vacancy-ordered double perovskite SnRb$_{2}$Br$_{6}$ (No. 225), (111) face, 18.4 Å film by PBEsol => surface energy γ 0.1 J/m^2
φ-In$_{2}$Ag (No. 140), (101) face, 13.4 Å film by PW91 (remark: doubtful) => DOS within ~0.2 eV of E$_{F}$ 0.429 states/eV per atom
BaSrCa8 (P4/m), neutral H interstitial, 30-atom cell by PBE+D3(BJ) => DOS within ~0.4 eV of E$_{F}$ 1.125 states/eV per atom
NbY$_{2}$LaO$_{7}$ (No. 63) by PBE (remark: doubtful: the cell and its end members may not have kept one structure) => alloy formation enthalpy from the Cmcm parent compounds La$_{3}$NbO$_{7}$ and Y$_{3}$NbO$_{7}$ -29.48 meV/atom
Ru$_{3}$WO$_{8}$ (No. 148), $\mathrm{F_{O}}$ center (next to 3 Ru), 12.5% F by PBE => DOS within ~0.4 eV of E$_{F}$ 0.560 states/eV per atom
WCrCN (No. 25) by MACE-MPA-0 (machine-learned potential) => E$_{f}$ -0.2 eV per atom
V$_{2}$Mn$_{2}$O$_{7}$ (No. 12) by AM05 => E$_{f}$ -2.2 eV per atom
TiV4Si3 (I4/mcm), (101) surface, 4.2 Å film by PET-OMAD-S (machine-learned potential) => surface energy γ 2.3 J/m^2
MoTiN (No. 109) by PBEsol => unit-cell edge length a 4.189 Å, unit-cell edge length c 8.082 Å, density ρ 7.391 g cm⁻³, mean NN distance 2.041 Å, shortest nearest-neighbor distance 2.034 Å
YLaO$_{3}$ (No. 156), (11-20) face, 3.8 Å film by BLYP (remark: doubtful: it includes the strain energy of another functional's geometry) => surface energy γ 0.8 J/m^2
columbite-type SnO$_{2}$, (100) face, 4.8 Å film by PBEsol => E$_{vac}$ − E$_{VBM}$ 7.7 eV; vs measured: SnO2 (P42/mnm): ionisation energy = 8.6 eV
r-BN (R3m) by r2SCAN+rVV10 => effective mass of electrons 0.49 mₑ
Ni3Bi4 (C2/m), (001) surface, 5.5 Å film by PBE => surface energy γ 0.2 J/m^2
BiOBr, $\mathrm{Zn_{Bi}}$ center in a sheet, 1 in 8 by PBEsol (remark: doubtful) => work function φ 7.2 eV
NiCoTi$_{2}$Si$_{8}$ (No. 65), $\mathrm{V_{Ti}}^{0}$ center, 24-atom cell by r2SCAN => DOS within ~0.4 eV of E$_{F}$ 0.344 states/eV per atom
PtSeTe (P3m1), sheet, 1 layer by rev-vdW-DF2 => mean NN distance 2.604 Å, thickness excluding van der Waals radii 2.739 Å, unit-cell edge length a 3.856 Å
Ag$_{2}$KCsO$_{2}$ (No. 71) by LDA => highest zone-center phonon frequency of the computed cell 533.6 1/cm, alloy formation enthalpy from the I4/mmm parent compounds CsAgO and KAgO 24.12 meV/atom
Al$_{2}$CuMg, film, in (001) orientation,, about 7 Å thick, with Zn for the outermost Al by PBE (remark: doubtful) => DOS within ~0.2 eV of E$_{F}$ 0.347 states/eV per atom
SrCuSb (P63/mmc), neutral Cu-on-Sb antisite, 24-atom cell, from the pure elements by PET-MAD-S 1.6 (machine-learned potential) => ΔE$_{f}$ 3.2 eV
MgZnCd3O5 (Cm) by PBEsol => V/N 14 Å³ per atom
CuAg (No. 156) by PET-OMat-S (machine-learned potential) => V/N 15 Å³ per atom
orthorhombic ScGdO$_{3}$ by r2SCAN => largest local magnetic moment (spin contribution) 6.843 Bohr magnetons
Sn$_{2}$Hf$_{3}$Ca$_{3}$C$_{2}$ (No. 115) by r2SCAN => unit-cell edge length a 4.695 Å, unit-cell edge length c 9.374 Å
VTaC$_{2}$ (No. 123), (110) face, 8.6 Å film by WC => work function φ 3.9 eV
KLi4NbO5 (P-1), neutral O vacancy (site 4 of 5), 44-atom cell, from the pure elements by MACE-MPA-0 (machine-learned potential) => ΔE$_{f}$ 5.5 eV
Cd$_{2}$SrP$_{2}$, film, in (0001) orientation,, about 15 Å thick (on the ordered crystal's own axes), with Zn for the outermost Cd by PBE => E$_{vac}$ − E$_{VBM}$ 4.9 eV
Ti$_{4}$La$_{2}$NaKO$_{12}$ (No. 44) by PBE => calculated energy band gap 2.1 eV
Zr$_{2}$HfCN$_{2}$ (No. 156), $\mathrm{H_{i}}^{0}$ center, 24-atom cell, from the pure elements by PBEsol (remark: doubtful: it includes the strain energy of another functional's geometry) => ΔE$_{f}$ 1.2 eV
1T-HfS$_{2}$, atomically thin sheet, 2 layers by r2SCAN+rVV10 => E$_{vac}$ − E$_{VBM}$ 6.7 eV
Sc$_{2}$ZnN$_{2}$F$_{2}$ (No. 216) by SevenNet-0 (machine-learned potential) => Poisson's ratio (Hill) 0.387, longitudinal acoustic velocity (polycrystalline average) 6.117 km s⁻¹, isotropic aggregate V$_{S}$ 2.623 km s⁻¹, θ$_{D}$ from the mean sound velocity 367.7 K
Mo$_{3}$Se$_{2}$S$_{4}$ (No. 1) by GW (G0W0 from PBE) => calculated energy band gap 1.1 eV
wurtzite ZnS (No. 186), (10-10) face, 13.1 Å film by r2SCAN => mean NN distance 2.288 Å, slab thickness between the outermost nuclei 11.28 Å, shortest nearest-neighbor distance 2.203 Å